In the lab, bulk GaSb (cubic, F-43m) shows a band gap of 0.7 eV (300 K). At the DFT (PBE) level, the (110) zinc-blende GaSb surface (6.5 Å slab) shows a calculated band gap of 0.0 eV. According to MACE-MPA-0 (machine-learned potential), ThCr2Si2-type LaCo2P2 (I4/mmm) has a volume per atom of 16 Å³ per atom. According to DFT (LDA), the (010) In2Te2S surface (Cm, no. 8) (8.5 Å slab) (remark: doubtful: it includes the strain energy of another functional's geometry) has a surface energy of 0.3 J m⁻². According to LAK, a Ga_Ge center (next to 6 Ge, 2 Ti and 4 W) in WTiGe2 (Pmm2, no. 25) (with 6.25% gallium) has a DOS near EF (about ±0.4 eV) of 0.401 states/eV per atom. At the rVV10 level, a sheet of beta-MgCl2 (P-3m1, no. 164) (number of layers: 3) shows an average nearest-neighbour interatomic distance of 2.522 Å, a thickness between the outermost atoms of 14.37 Å and a mean layer spacing of 5.803 Å. When Mg3P2 (Ia-3) is measured, the formation enthalpy is -464.42 kJ/mol (298 K). According to PET-OMat-S (machine-learned potential), Mg3P2 (P-3m1, no. 164) has an E_form of -0.6 eV per atom. According to DFT (PBE), a neutral V_O center (site 4 of 4) in Li3Ti8O16 (P-4m2, no. 115) (simulation box of 27 atoms) has a DOS near EF (about ±0.4 eV) of 0.362 states/eV per atom. According to WC, the (110) rock-salt LuS surface (7.5 Å slab) has a calculated band gap of 0.0 eV.